DFT results

compound	space group	case	method	remark	highest optical phonon frequency at Γ [cm^-1]
Ni2AuSn2	P3m1	at 12 GPa	HSE06 hybrid DFT	without LO-TO splitting	276
IrCd2	Fm-3m, #225	-	N12	without LO-TO splitting	146